crystal	symmetry	functional	formation energy from the elements [eV per atom]	experiment
MgGeO₃ ilmenite	-	r2SCAN+rVV10	-2.4	MgGeO3 (phase not stated): formation enthalpy = -1208.3 kJ/mol (298 K)
LiPbGaF₆	P3̄1c	DFT-r2SCAN	-2.9	-